Calculated properties

[optPBE-vdW] (001)-oriented orthorhombic BaSn2O3 surface (space group Imma, no. 74), 15.4 Å thick film: E_vac − E_VBM = 4.4 eV
[DFT-HSE06] (10-10)-oriented hexagonal Cs3AuO surface (space group P63/mmc, no. 194), 6.7 Å thick film: E_vac − E_VBM = 3.5 eV
[r²SCAN+D3(BJ)-ATM] (11-20)-oriented rhombohedral CsLaTe2 surface (space group R-3m, no. 166), 11.7 Å thick film: E_vac − E_VBM = 4.2 eV
[DFT-r2SCAN] (100)-oriented tetragonal BaLaNiRuO6 surface (space group I-4, no. 82), 8.3 Å thick film: E_vac − E_VBM = 5.3 eV
[AM05] InGaAs2 (space group P-4m2), (100) surface, 18.7 Å film: E_vac − E_VBM = 4.7 eV
[DFT-r2SCAN] (11-20)-oriented trigonal Ac2S2Te surface (space group P-3m1, no. 164), 9.7 Å thick film: E_vac − E_VBM = 4.6 eV
[DFT (LDA)] (110)-oriented tetragonal ordered HgS0.5Se0.5 surface (space group I-42d, no. 122), 8.5 Å thick film: E_vac − E_VBM = 5.5 eV
[DFT-r2SCAN] (100)-oriented tetragonal Si4CGe3 surface (space group I-42m, no. 121), 13.1 Å thick film: E_vac − E_VBM = 5.0 eV
[DFT (LDA)] CdIn4Sb4S (space group R3m), (11-20) surface, 9.1 Å film: E_vac − E_VBM = 4.9 eV
[DFT-r2SCAN] (110)-oriented cubic K3CrH6 surface (space group Fm-3m, no. 225), 11.9 Å thick film: E_vac − E_VBM = 3.9 eV
[DFT-HSE06] (100)-oriented orthorhombic KP surface (space group P212121, no. 19), 15.0 Å thick film: E_vac − E_VBM = 2.5 eV
[HISS] Sb2Te3, 2D slab: E_vac − E_VBM = 5.4 eV
[r²SCAN+SOC] InAl2PSb2 (space group P3m1), (11-20) surface, 8.5 Å film: E_vac − E_VBM = 5.1 eV
[TM] (001)-oriented triclinic Cd2CuP2O8 surface (space group P-1, no. 2), 19.5 Å thick film: E_vac − E_VBM = 6.4 eV
[optB88-vdW] NaCaP (space group F-43m), (110) surface, 14.2 Å film: E_vac − E_VBM = 4.0 eV
[HISS] (010)-oriented monoclinic Sr2Sc2O5 surface (space group C2/m, no. 12), 4.1 Å thick film: E_vac − E_VBM = 5.8 eV
[HISS+SOC] CaZrV2O8 (space group I-4m2), (100) surface, 3.5 Å film: E_vac − E_VBM = 8.8 eV
[DFT-HSE06] (11-20)-oriented trigonal Al2B2P3As surface (space group P3m1, no. 156), 8.8 Å thick film: E_vac − E_VBM = 5.5 eV
[DFT-r2SCAN] (100)-oriented orthorhombic LaS2 surface, 12.1 Å thick film: E_vac − E_VBM = 4.3 eV
[DFT-PBEsol] GaAl3P3As (space group P3m1), (11-20) surface, 5.8 Å film: E_vac − E_VBM = 5.7 eV
[HISS+SOC] (11-20)-oriented rhombohedral ordered AlAs0.6Sb0.4 surface (space group R3m, no. 160), 8.3 Å thick film: E_vac − E_VBM = 5.7 eV
[DFT-r2SCAN] (110)-oriented cubic SnPo surface (space group F-43m, no. 216), 10.2 Å thick film: E_vac − E_VBM = 5.0 eV
[r²SCAN+D3(BJ)] WSSe (space group Pnma), sheet, 1 layer: E_vac − E_VBM = 5.6 eV
[DFT-HSE06] RbNaCdO2 (space group C2/c), (001) surface, 7.2 Å film: E_vac − E_VBM = 4.4 eV